Calculated properties

GGA-PBE predicts that GeSnSiN₄ (Pm) (remark: doubtful: it includes the strain energy of another functional's geometry) has an energy relative to the composition-weighted average of GeSi₂N₄ and GeSn₂N₄ in their Pm forms of 36.72 meV atom⁻¹.